First-principles data

## gas-phase dissociative ionization e⁻ + TiCpMe → TiMe + Cp⁺ + 2 e⁻
B2GP-PLYP-D3(BJ)//ωB97X-D3(BJ) results
remark: not checked against measurements
reaction threshold energy from thermochemistry at 0 K: 12.63 eV

## the gas-phase dissociative electron attachment e⁻ + HfBr2 → HfBr⁻ + Br
r2SCAN-D4//ωB97X-D3(BJ) results
remark: not checked against measurements
reaction threshold energy from thermochemistry at 0 K: 3.99 eV